Simulation summary

compound	symmetry	theory	remark	heat of formation [eV atom⁻¹]
BaAuO₂	C2/m	r2SCAN+D3(BJ)-ATM	-	-1.7
ZrVInC	P3̄m1	DFT (r2SCAN)	-	-0.6
Cd₂SnSiN₄	I4̄	PET-OMAD-S (machine-learned potential)	-	-0.3
Sn₂Ge₃Si₃	Pm	PET-OMAD-S (machine-learned potential)	-	0.1
HgZnS2	Pna21	MACE-MPA-0 (machine-learned potential)	-	-0.5
LaYIr2B2N2	P4mm	DFT (r2SCAN)	-	-1.3
Ag2GeTe3	Imm2	PET-OMat-S (machine-learned potential)	-	-0.1
In₄AlAsSb₄	R3m	PET-OMat-S (machine-learned potential)	-	-0.1
SrNi2Cd	R-3m	hybrid DFT (HSE06)	-	0.0
Ba2MgInAu4Zn4	C2/m	DFT (r2SCAN)	-	-0.5
Au₂GeSiS₄	Fmm2	PET-OMat-S (machine-learned potential)	-	-0.2
Ti5Cu	Cmmm	DFT (r2SCAN)	-	0.0
Hf2TiNbN4	P2/m	DFT (r2SCAN)	-	-1.7
LaCu2P2	P-3m1	hybrid DFT (HSE06)	doubtful: it includes the strain energy of another functional's geometry	-0.8
TaV₃Rh₄	I4/mmm	DFT (PBEsol)	-	-0.4
HfVSe2Te2	P-6m2	r2SCAN+rVV10	-	-0.7
Fe9AlZn2	P-3m1	DFT (PBEsol)	-	0.0
W₂Au₃Zn	P4/mmm	DFT (LDA)	-	0.2
NiPtCu₈	P4/m	r2SCAN+rVV10	-	0.0
Mg2SiS4	I-42m	DFT (r2SCAN)	-	-1.3
V₃Ge₂Sn	P3m1	optB88-vdW	doubtful: it includes the strain energy of another functional's geometry	0.4
NaH₂SI	Pmma	DFT (r2SCAN)	-	-0.7
PdPt₄Ag₄	I4/mmm	DFT (LDA)	doubtful: it includes the strain energy of another functional's geometry	0.0
SiSn	I2₁2₁2₁	DFT (r2SCAN)	-	0.1